r2SCAN+U run on sodium cerium titanium oxide NaCeTiO4 (space group P4/nmm) finished: cerium site moment = 0.93 μ_B
r2SCAN+U run on NaZnCrF6 (space group P-31c) finished: chromium site moment = 2.42 μ_B
DFT (r2SCAN) run on cesium sodium ruthenium fluoride Cs2NaRuF6 (space group Fm-3m) finished: fluorine site moment = 0.00 μ_B
DFT (r2SCAN) run on Ce6Mg23C (space group Fm-3m) finished: cerium site moment = 0.98 μ_B, carbon site moment = -0.11 μ_B
DFT (r2SCAN) run on Ba2Rh3IrO12 (space group R3m) finished: rhodium site moment = 0.70 μ_B, iridium site moment = -0.40 μ_B
DFT (r2SCAN) run on Fe-Co compound Fe5Co4 (space group I4/mmm) finished: cobalt site moment = 1.99 μ_B
r2SCAN+U run on sodium thallium manganese fluoride Na2TlMnF8 (space group C2/m) finished: manganese site moment = 3.26 μ_B
DFT (r2SCAN) run on Co2Fe4GeSi (space group P-4m2) finished: cobalt site moment = 1.27 μ_B, germanium site moment = -0.04 μ_B, silicon site moment = -0.07 μ_B